DFT results

* trigonal TiMoC [P3m1]: PBEsol unit-cell parameter a 2.987 angstrom, c-axis length 4.777 angstrom, calculated density 7.008 g/cc, average distance from each atom to its closest neighbor 2.101 angstrom
* trigonal YScInN3 [P3m1], +3.6% shear strain between [11-20] and [0001]: r²SCAN (remark: doubtful) CBM effective mass 0.50 m₀
* rhombohedral ordered Mg0.5Zn0.5O [R-3m]: r²SCAN average high-frequency dielectric constant 3.716
* orthorhombic TiW2 [Cmmm]: PBE longest Ti bond length in the first coordination shell 3.202 angstrom
* Ca2NF [P-3m1]: LAK (remark: without LO-TO splitting) maximum zone-center phonon frequency (no LO-TO splitting) 539 cm^-1
* AlSb [R-3m]: r²SCAN density of states within about 0.2 eV of the Fermi energy 0.501 states/eV per atom, average electron speed at the Fermi level 14.03 10⁵ m/s
* tetragonal ordered CdS0.5Se0.5 [P4/mmm]: PBEsol+SOC (remark: without LO-TO splitting) maximum zone-center phonon frequency (no LO-TO splitting) 201 cm^-1
* monoclinic V2CrTa3C6 [C2/m], +2.4% biaxial strain in the (100) plane: PET-OMat-S (machine-learned potential) average volume per atom 11 A^3/atom
* tetragonal BaCu2PAs [P4mm]: PBEsol average volume per atom 23 A^3/atom
* monoclinic Hf2TiSnO8 [P2]: r²SCAN (remark: doubtful: it includes the strain energy of another functional's geometry) ΔH_f -3.2 eV atom⁻¹
* InGaS2 [P-6m2], at 1.5 GPa: PBE+D3(BJ) (remark: doubtful) ε_s 10
* MgSn2O4 [R3m]: r²SCAN (remark: doubtful: it includes the strain energy of another functional's geometry) ΔH_f -1.8 eV atom⁻¹